We ran strained cells' stresses (r2SCAN) on wurtzite-derived Zn2PN3 and found that its longitudinal modulus, as AMSET was given it is 335 GPa.

When Bi4Se3S3 (R3m) is calculated with r2SCAN+rVV10, the bulk modulus is 35 GPa.